Simulation summary

Ti$_2$Co (I4/mmm, #139), external pressure of 8 GPa by r2SCAN+SOC -> density of states within about 0.2 eV of the Fermi level 0.738 states/eV per atom, largest spin moment on one atom 1.116 μB, largest orbital moment on one atom, in size 0.034 μB
AgAuTe$_2$ (C2/m, #12) by GGA-PBEsol -> density of states within about 0.2 eV of the Fermi level 0.289 states/eV per atom, mean Fermi velocity 6.206 10⁵ m/s, shear modulus (Hill average) 13.04 GPa, Young's modulus (Hill average) 35.38 GPa, Poisson's ratio (Hill average) 0.357, longitudinal speed of sound in a polycrystal 2.530 km/s
W$_2$N (P6$_3$/mmc, #194) by HSE -> density of states within about 0.2 eV of the Fermi level 0.404 states/eV per atom
orthorhombic NiGe (Pnma, #62), under biaxial strain of +0.8% in the (010) plane by vdW-DF2 -> density of states within about 0.2 eV of the Fermi level 0.335 states/eV per atom
Sc$_4$Au$_3$In (R-3m, #166) by LDA (VWN) -> density of states within about 0.2 eV of the Fermi level 0.863 states/eV per atom
Ni$_2$CuSi (I4/mmm, #139) by HSE -> density of states within about 0.2 eV of the Fermi level 0.373 states/eV per atom, mean Fermi velocity 7.083 10⁵ m/s
LaPd$_2$Ga (R-3m, #166) by GGA-PBEsol -> density of states within about 0.2 eV of the Fermi level 0.546 states/eV per atom, mean Fermi velocity 5.356 10⁵ m/s
TaVSi$_4$ (Cm, #8), with the lattice vectors of TaNbSi$_4$ by GGA-PBEsol -> density of states within about 0.2 eV of the Fermi level 0.613 states/eV per atom, Drude plasma energy (mean over directions) 3.879 eV, resistivity times mean free path, ρλ (mean over directions) 13.53 10⁻¹⁶ Ω m²